Simulation summary

crystal; system; functional; remark; ΔE_ads for the molecularly adsorbed state (negative = stable) [eV]
bare Ru(0001) surface; pivalic acid adsorbed, surface cell area 1.01 nm²; r2SCAN+rVV10; -; -1.27
amorphous Si3N4 with 4.3 NH2 and 4.3 NH per nm²; "MoCl5 adsorbed on a full inhibitor layer of butanoic acid (bound by nPrCOOH + NH2* → C4H7O2* + NH3; 4.3 per nm²), 1.16 nm² cell"; HSE06-D3(BJ)//r2SCAN+rVV10; "not checked against measurements; its electronic state is in doubt; one patch of a glass that a learned potential made; the slab has a lower form"; -0.62
methylated amorphous SiO2 (a model of SiOCH), with 2.8 Si-CH3 and 1.4 OH per nm²; dichlorodimethylsilane adsorbed, 1.45 nm² cell; ωB97M-V//r2SCAN+rVV10; "not checked against measurements; one patch of a glass that a learned potential made; the slab may have a lower form"; -0.64
bare W(110) surface; "bis(ethylbenzene)molybdenum adsorbed on a full inhibitor layer of (dimethylamino)trimethylsilane (bound by SiMe3(NMe2) → SiC5H14N* + ½ H2; 2.0 per nm²), less one molecule per cell,, surface cell area 1.48 nm²"; r2SCAN+rVV10; "not checked against measurements; a structure isn't fully relaxed"; -2.43